BLYP gives a neutral S vacancy (next to 1 Ag and 3 Ti) in rhombohedral titanium silver sulfide (Ti$_{3}$Ag$_{3}$S$_{8}$) (No. 166) (28-atom cell) a mean density of states in a window of roughly ±0.4 eV centred on E$_{F}$ of 0.480 states/eV per atom.

GGA-PBEsol predicts that tetragonal calcium cobalt manganese germanide (CaCoMnGe$_{2}$) (No. 119) has a stiffness matrix element C13 of 75.87 GPa, a stiffness matrix element C33 of 161.8 GPa, a stiffness matrix element C44 of 62.53 GPa, a maximum site-projected spin moment of 2.394 μB, a ν (Hill average) of 0.264 and a polycrystalline longitudinal sound velocity of 5.327 km/s.

HSE predicts that the (100) surface of In5P4As (I-4) (9.3 Å film) has an ionization energy of 4.80 eV.

r²SCAN+D3(BJ) gives a Pb dopant on a Sn site in trigonal tin zirconium niobium sulfide (SnZrNb$_{2}$S$_{8}$) (No. 156) (1 in 4) a mean density of states in a window of roughly ±0.4 eV centred on E$_{F}$ of 0.350 states/eV per atom.

HSE gives the (010) surface of Pd4Au3Sn2 (C2/m) (6.2 Å film) a vacuum work function of 4.64 eV.

rev-vdW-DF2 predicts that a film with its surfaces parallel to the (001) planes of MgV$_{5}$Ru$_{6}$ intermetallic (about 13 Å thick ({110} on the underlying cubic axes)) has a mean density of states in a window of roughly ±0.2 eV centred on E$_{F}$ of 0.943 states/eV per atom.

SCAN+rVV10 gives the (001) facet of orthorhombic palladium nickel phosphide (PdNi$_{2}$P) (No. 63) (9.7 Å film) a vacuum work function of 4.34 eV.

DFT-LDA predicts that a 2D slab of Bi1 Ge1 Sb1 Te4 has an ionization energy of 5.27 eV.

HSE predicts that the (010) surface of TaNbMoP3 (Cm) (6.5 Å film) has a vacuum work function of 4.25 eV.

HSE predicts that cubic yttrium neptunium antimonide (Y$_{3}$NpSb$_{4}$) (No. 221) has a net spin moment of 0.48 Bohr magnetons per atom.

HSE predicts that neutral Rh on the Nb site in tetragonal niobium rhodium silicide (NbRh$_{5}$Si) (No. 123) (28-atom cell, from the pure elements) (remark: doubtful: it includes the strain energy of another functional's geometry) has a formation energy E$_{f}$ of 3.67 eV.

GGA-PBEsol predicts that FeCo8 (I4/mmm) has a lowest zone-center optical phonon frequency (negative if imaginary) of 172.4 cm⁻¹.

r²SCAN gives a film with its surfaces parallel to the (0001) planes of Ag$_{3}$Ga$_{2}$ intermetallic (about 11 Å thick, with Al for the outermost Ga) (remark: doubtful: the cells may differ in a second way, such as a distortion that only some of them made, so their differences needn't come from the stated change) a mean density of states in a window of roughly ±0.2 eV centred on E$_{F}$ of 0.303 states/eV per atom.

r²SCAN predicts that a neutral He interstitial in FeTeSe (P2/m) (24-atom cell) has a largest displacement of a host atom of 0.108 angstrom.

r²SCAN predicts that the (0001) facet of rhombohedral calcium zirconium oxide (CaZrO$_{3}$) (No. 148) (10.1 Å film) has an ionization energy of 4.42 eV.

r²SCAN predicts that the (100) surface of Sc2RuZn4 (P4/nmm) (6.7 Å film) has a vacuum work function of 4.06 eV.

HSE06+D3(BJ) gives rhombohedral indium bismuth telluride (InBi$_{2}$Te$_{4}$) (No. 166) (remark: doubtful: it includes the strain energy of another functional's geometry) an E$_{f}$ of -0.24 eV/atom.

GGA-PBEsol predicts that a Si dopant on a P site in tetragonal Ag$_{5}$PO$_{4}$Se (No. 129) (1 in 4) has an energy of substitution of 0.12 eV.

GGA-PBEsol predicts that tetragonal scandium indium aluminum nitride (Sc$_{2}$InAlN$_{4}$) (No. 99) has a mean atomic volume of 10.9 Å³ per atom.

r²SCAN predicts that Pd3Te2Se2 (Cm) has a mass density of 8.034 g cm⁻³, a mean distance to the closest neighbouring atom of 2.631 angstrom, an a of 12.96 angstrom, a b of 4.020 angstrom, a cell parameter along the c axis of 6.722 angstrom and a lattice parameter β (conventional cell) of 120.2 degrees.

r²SCAN predicts that orthorhombic ordered PbSe$_{0.25}$S$_{0.75}$ (No. 65) has an E$_{f}$ of -0.67 eV/atom.

GGA-PBEsol predicts that the (100) facet of tetragonal TiAg$_{4}$ intermetallic (No. 87) (9.6 Å film) has a vacuum work function of 4.50 eV.

r²SCAN+SOC gives trigonal Y$_{2}$Cu$_{2}$GeSn (No. 156) a mean density of states in a window of roughly ±0.2 eV centred on E$_{F}$ of 0.144 states/eV per atom.

AM05 gives a neutral Te vacancy (next to 3 Cd and 3 Pb) in monoclinic Pb$_{4}$CdSTe$_{4}$ (No. 12) (30-atom cell, from the pure elements) (remark: doubtful: it includes the strain energy of another functional's geometry) a formation energy E$_{f}$ of 1.87 eV.